First-principles data

- Ba on a GaAs(110) substrate: r²SCAN with HSE06 band edges (remark: this method failed a lab check: a barrier's change between two contacts on one III–V crystal; this method failed a lab check: a barrier's change between two nitrides or other such compounds on Si or Ge) electron Schottky barrier 0.644 eV, hole Schottky barrier 0.582 eV; vs lab value: Ba on GaAs: Schottky barrier for electrons = 0.94 eV (single crystal, (110) face, n-type, clean surface, C/V)
- Bi2Se3 on MoS2: HSE06 with r²SCAN's spin-orbit shift calculated energy gap of MoS2 2.07 eV, calculated energy gap of Bi2Se3 0.915 eV
- Cmcm NiB(110) on I-42m Zr3GeO8(103): r²SCAN+rVV10 (remark: this method failed a lab check: work of separation) work of separation 1.81 J m-2
- Fm-3m Xe(110) with a Pnma Ca2Ge(011) overlayer: r²SCAN+rVV10 with HSE06 band edges VBO (Ca2Ge − Xe) 5.93 eV, CBO (Ca2Ge − Xe) -0.343 eV
- Fm-3m CaTe(100)/P21/c TaON(11-1): r²SCAN+rVV10 work of separation 0.659 J m-2, shortest nearest-neighbor distance across the interface 2.27 Å, potential step due to the interface dipole -0.689 eV
- WTeS on MoTeSe: r²SCAN+rVV10 with HSE06 band edges CBO (WTeS − MoTeSe) -0.179 eV
- bilayer with InSe on top of HfNI: HSE06 with r²SCAN's spin-orbit shift calculated energy gap of HfNI 1.37 eV, calculated energy gap of InSe 2.39 eV
- P-3m1 NiTe2(0001) on R-3m GeSb2Te4(0001), fit 2: r²SCAN+rVV10 (remark: this method failed a lab check: work of separation) work of separation 0.308 J m-2
- Pm-3m BaMoO3(111)/P4/mbm Nb3Si2(111), coincidence cell 2: r²SCAN+rVV10 work of separation 2.95 J m-2, shortest nearest-neighbor distance across the interface 2.03 Å, contact potential difference -0.0684 eV
- Fm-3m BaO(100) on Pm-3m KZnF3(110), fit 2: r²SCAN+rVV10 with HSE06 band edges VBO (BaO − KZnF3) 4.53 eV, CBO (BaO − KZnF3) 1.38 eV
- P63/mmc NiSb(10-10) on Pna21 ZnGeN2(010): r²SCAN+rVV10 (remark: this method failed a lab check: work of separation) work of separation 0.978 J m-2
- monolayer MoS2 on NbSe2: r²SCAN+rVV10 with HSE06 band edges (remark: this method failed a lab check: a barrier's change between two contacts, against spectra) electron Schottky barrier 1.40 eV, hole Schottky barrier 0.678 eV
- Fm-3m Al(100)/I4/mmm Ca2ZnN2(001) Schottky contact: r²SCAN+rVV10 with HSE06 band edges (remark: this method failed a lab check: a barrier's change between two metals on one substrate) electron Schottky barrier 0.630 eV, hole Schottky barrier 0.969 eV
- Fm-3m Rb2O(110) with a Cc Cu2SiSe3(010) overlayer: r²SCAN+rVV10 with HSE06 band edges VBO (Cu2SiSe3 − Rb2O) -0.0108 eV, CBO (Cu2SiSe3 − Rb2O) -1.34 eV
- P43212 ZnP2(001) on Fm-3m Rb2SnCl6(111), fit 2: r²SCAN+rVV10 work of separation 0.215 J m-2, shortest nearest-neighbor distance across the interface 2.69 Å, potential step due to the interface dipole 0.693 eV
- simple cubic BaBiO3, (221) surface plane: r2SCAN (remark: perhaps lowered by a distortion) γ_surf 0.6 J m-2